First-principles data

## bare NiAl(110), C atom (bonded to 3 H and N; one of 6 alike) of intact adsorbed HfCp(NMe2)3, coverage 1.08 per nm²
r2SCAN ΔSCF on r2SCAN+rVV10 geometries results
remark: its lab check passed, but had no case like this; the hole is probably overscreened in this small cell
binding energy E$_b$ of the carbon 1s level with respect to the Fermi energy after calibration to one experimental line: 285.79 eV

## hydroxylated (0001) surface of wurtzite ZnO with 5.6 bridging OH groups per nm², C atom (in CH4InO; bonded to 3 H and In) of the adsorbed product of the step O-InMe2* + H2O → O-InMe(OH)* + CH4 (earlier: InMe3 binds at O-H and loses Me as CH4), surface coverage 0.92 nm⁻²
r2SCAN ΔSCF on r2SCAN+rVV10 geometries results
remark: its lab check passed, but had no case like this; the slab has an unscreened polarization field; the slab's own field lowers the top's lines by roughly 0.2 eV against the substrate's; the product may have lower forms
C 1s BE (vs. E$_{vac}$ of the adsorbate-free surface, one-point calibration to experiment): 287.69 eV

## OH-terminated amorphous InGaZnO$_4$ (6.9 OH nm⁻²), C atom (in a molecule with no bond to the surface; bonded to 3 H and Si; one of 6 alike) of intact adsorbed SiMe3(NHSiMe3), surface coverage 0.86 nm⁻²
PBEsol ΔSCF on r2SCAN+rVV10 geometries results
remark: its lab check passed, but had no case like this; one small patch, and a learned potential made the glass; the surface is metastable, as it has a lower form
C 1s BE (vs. E$_{vac}$ of the adsorbate-free surface, one-point calibration to experiment): 289.25 eV

## gaseous fluorotrimethylsilane (SiMe3F), C atom (bonded to 3 H and Si; one of 3 alike), isolated-molecule calculation
RPBE ΔSCF on r2SCAN+rVV10 geometries results
C 1s core-electron binding energy (CEBE) relative to vacuum after calibration to a single measured line: 290.10 eV
C 1s CLS relative to C coordinated to 4 H in an isolated CH$_4$ molecule: -0.74 eV

## CH$_3$-terminated amorphous SiO$_2$ (4.1 Si-CH$_3$ nm⁻²), C atom (in C11H20O2; bonded to 2 C and O) of reacted 2,2,6,6-tetramethyl-3,5-heptanedione (enol) (turned into C12H23O2 (with CH3 from the slab, on Si)), surface coverage 0.34 nm⁻²
r2SCAN ΔSCF on r2SCAN+rVV10 geometries results
remark: its lab check passed, but had no case like this; one small patch, and a learned potential made the glass; other products may be lower
C 1s BE (vs. E$_{vac}$ of the adsorbate-free surface, one-point calibration to experiment): 290.56 eV

## surface-hydroxylated (0001) α-Al$_2$O$_3$ (areal density of bridging OH = 15.3 nm⁻²), C atom (in C6H17HfN2O; bonded to 2 H, N and C; one of 2 alike) of the adsorbed product of the step O-Hf(NEtMe)3* + H2O → O-Hf(NEtMe)2(OH)* + HNEtMe (earlier: Hf(NEtMe)4 binds at O-H and loses NEtMe as HNEtMe), surface coverage 0.73 nm⁻²
r2SCAN ΔSCF on r2SCAN+rVV10 geometries results
remark: its lab check passed, but had no case like this; the product may have lower forms
C 1s BE (vs. E$_{vac}$ of the adsorbate-free surface, one-point calibration to experiment): 289.49 eV

## pristine p(2×2)-reconstructed Si(100) with buckled dimers, C atom (bonded to 3 H and N; one of 2 alike) of intact adsorbed SiH3(NMe2), surface coverage 0.85 nm⁻²
HSE06 ΔSCF on r2SCAN+rVV10 geometries results
remark: its lab check passed, but had no case like this; at best metastable, as a reacted form is lower
C 1s BE (vs. E$_{vac}$ of the adsorbate-free surface, one-point calibration to experiment): 290.99 eV

## bare C54-TiSi2(001), C atom (in C8H21N2Si; bonded to N and 3 C; one of 2 alike) of reacted SiH2(NHtBu)2 (split into C8H21N2Si (on Si and Ti) and H (on Si)), coverage 0.64 per nm²
r2SCAN ΔSCF on r2SCAN+rVV10 geometries results
remark: its lab check passed, but had no case like this; the thin slab distorts; the surface is metastable, as it has a lower form; other products may be lower; the hole is probably overscreened in this small cell
binding energy E$_b$ of the carbon 1s level with respect to the Fermi energy after calibration to one experimental line: 286.84 eV

## clean NiSi(010) surface (indexed in Pnma with b as the shortest axis), C atom (in C3H10AlN; bonded to 3 H and N; one of 3 alike) of reacted AlH3(NMe3) (split into C3H11AlN (on Ni and Si) and H (on Si)), surface coverage 0.89 nm⁻²
RPBE ΔSCF on r2SCAN+rVV10 geometries results
remark: its lab check passed, but had no case like this; the thin slab distorts; the surface is metastable, as it has a lower form; other products may be lower; the hole is probably overscreened in this small cell
binding energy E$_b$ of the carbon 1s level with respect to the Fermi energy after calibration to one experimental line: 286.93 eV

## bare m-ZrO$_2$(-111) surface, C atom (bonded to 3 F and C; one of 2 alike) of intact adsorbed hexafluoroacetylacetone (enol), surface coverage 0.75 nm⁻²
HSE06 ΔSCF on r2SCAN+rVV10 geometries results
remark: its lab check passed, but had no case like this; at best metastable, as a reacted form is lower
C 1s BE (vs. E$_{vac}$ of the adsorbate-free surface, one-point calibration to experiment): 297.55 eV

## OH-terminated amorphous HfO$_2$ (6.7 OH nm⁻²), C atom (bonded to H, O and 2 C) of intact adsorbed AlMe2(OiPr), surface coverage 0.84 nm⁻²
PBEsol ΔSCF on r2SCAN+rVV10 geometries results
remark: its lab check passed, but had no case like this; one small patch, and a learned potential made the glass
C 1s BE (vs. E$_{vac}$ of the adsorbate-free surface, one-point calibration to experiment): 290.75 eV

## Ru(0001), with a quarter layer of O in hcp hollows (2×2), C atom (in C8H13Pt; bonded to 3 H and C) of the adsorbed product of the step Pt(MeCp)Me3 → Pt(MeCp)Me2* + Me*, coverage 0.99 per nm²
RPBE ΔSCF on r2SCAN+rVV10 geometries results
remark: its lab check passed, but had no case like this; the product may have lower forms; the hole is probably overscreened in this small cell; a charge-transfer final state, so the main line may lie higher
binding energy E$_b$ of the carbon 1s level with respect to the Fermi energy after calibration to one experimental line: 285.80 eV